CuS₂Y (space group R3̄m, rhombohedral) was studied in PBEsol, where its static relative permittivity equals 10.5.
Within PBEsol, Ba2AsCl (space group R-3m) (on the lattice of Ba2PCl) (remark: doubtful) is found to have a static relative permittivity of 16.8.
Within r2SCAN+D4, Al₅AsN₂P₂ (space group I4̄m2, tetragonal) (at 6 GPa) is found to have a static relative permittivity of 10.9.
BiO₄Y (space group P2/c, monoclinic) was studied in PBEsol (remark: doubtful: two programs disagree under PBEsol), where its static relative permittivity equals 27.0.
Within r2SCAN+D3(BJ), Al2GaAs3 (space group R3) is found to have a static relative permittivity of 10.9.
Within PBEsol, Ge₂MgO₆Zn (space group C2/c, monoclinic) is found to have a static relative permittivity of 10.3.
Zn2CdTe3 (space group Cmc21) was studied in r2SCAN+D3(BJ)-ATM, where its static relative permittivity equals 10.2.
Within r2SCAN, F₄O₂Rb₂Te (space group I4/m, tetragonal) is found to have a static relative permittivity of 4.9.
Mg₂S₂Se₃TeZn₄ (space group C2, monoclinic) was studied in PBEsol, where its static relative permittivity equals 9.3.
Within PBEsol, orthorhombic calcium metagermanate perovskite (ε_biax = -2.25% in the (100) plane, all other strains zero) is found to have a static relative permittivity of 15.8. In experiments on CaGeO3 (perovskite, Pnma), the static permittivity is 25 (approximate, decompressed high-pressure phase, infrared reflectivity).
Ga₂Li₂Se₃Te (space group C2, monoclinic) (ε_biax = +2% in the (010) plane, all other strains zero) was studied in r2SCAN, where its static relative permittivity equals 8.7.
Au₂BaS₄Sn (space group I222, orthorhombic) was studied in PBEsol (remark: doubtful), where its static relative permittivity equals 13.6.
Within PBEsol, RbBe2F5 (space group C2) is found to have a static relative permittivity of 5.1.
CdO₆TeTi (space group P312, trigonal) was studied in PBEsol, where its static relative permittivity equals 17.6.
lanthanum tungsten nitride (LaWN₃) (space group Pmc2₁, orthorhombic) (fixed YWN₃ cell) was studied in r2SCAN, where its static relative permittivity equals 26.2.
caesium niobate (CsNbO₃) (space group R3m, rhombohedral) was studied in r2SCAN+D3(BJ), where its static relative permittivity equals 11.5.